Cu2InSeS2 (space group Cc)
functional: PET-OMAD-S (machine-learned potential)
bulk modulus: 74 GPa

Fe-Co-Ni compound Fe5Co2Ni5 (space group #12)
functional: EAM (force field)
bulk modulus: 146 GPa

Pd3CuZn (space group Cmcm)
functional: DFT-PBEsol
bulk modulus: 181 GPa

Nb-Ru-Al compound Nb2RuAl3 (space group #194)
functional: DFT-PBEsol
bulk modulus: 178 GPa

Sn2GeSi (space group Pm)
functional: PET-OMAD-S (machine-learned potential)
bulk modulus: 53 GPa

Ti-Co-Cu-Ni compound Ti4Co16Cu3Ni (space group #215)
functional: PET-OMat-S (machine-learned potential)
bulk modulus: 163 GPa

lithium calcium silver arsenide (Li2CaAg2As2) (space group #166)
functional: DFT-PBEsol
bulk modulus: 57 GPa

rubidium potassium rhenium oxide (RbK2ReO4) (space group #82)
functional: DFT-r2SCAN
bulk modulus: 35 GPa